* oxygen diffusion via Si⁰–Si²⁺–O in Si(001)/SiO₂ interface model B (entry 35, d(Si–Si) = 2.42 Å, ∠Si–O–Si = 145°) for charge q = +1: HSE06 defect formation energy relative to the atom in c-Si and an equally charged host -1.59 eV, reaction energy of the hop 5.98 eV, activation energy for migration 6.69 eV